Simulation summary

N2 Sb1 U2 (No. 139) | r²SCAN+rVV10 | density: 11.21 g/cm³ | energy above competing phases: -184 meV/atom | cohesive energy: 6.38 eV/atom | states at Fermi level: 0.47 per eV per atom; vs measured: density = 11.116 g/cm³ ((Na0.25Bi0.75)2O2Cl type, X-ray density)
Ag1 Au1 K2 S2 (No. 15) | GGA-PBEsol | density: 4.53 g/cm³
CoMnS2 (Pmc21) | r²SCAN+rVV10 | density: 3.82 g/cm³ | energy above competing phases: 26 meV/atom | cohesive energy: 4.42 eV/atom
Cd2 Ge2 Sr1 (No. 139) | r²SCAN | density: 6.35 g/cm³ | cohesive energy: 2.70 eV/atom | states at Fermi level: 0.40 per eV per atom; vs measured: density = 6.28 g/cm³ (ThCr2Si2 type, X-ray density, X-ray diffraction)
Cl1 Tl1 (No. 141) | r²SCAN+rVV10 | density: 6.70 g/cm³ | energy above competing phases: 21 meV/atom | cohesive energy: 3.03 eV/atom; vs measured: Cl1 Tl1 (CsCl type (B2), Pm-3m): density = 7 g/cm³; Cl1 Tl1 (Pm-3m): cohesive energy = 508 kJ/mol (heats of formation)
O6 Sr1 Ta2 (No. 63) | r²SCAN | density: 7.05 g/cm³ | energy above competing phases: 82 meV/atom | cohesive energy: 7.08 eV/atom
Ni2 O4 Pd1 (No. 123) | r²SCAN+U | density: 6.67 g/cm³ | states at Fermi level: 0.53 per eV per atom
tetragonal K$_2$TeBr$_6$ | r²SCAN+rVV10 | density: 3.85 g/cm³ | energy above competing phases: 8 meV/atom | cohesive energy: 2.62 eV/atom